First-principles data

* ZrO2:Sn (Pca2₁, Sn on 6.25% of cation sites), (001) film, +2% biaxial strain, Zr30Sn2O64 SQS cell, single domain, axis 1 = long axis, axis 3 ∥ P (fluorite reference): r²SCAN (remark: not checked against measurements) elastic tensor component C44 79 GPa, elastic tensor component C55 46 GPa, elastic tensor component C66 86 GPa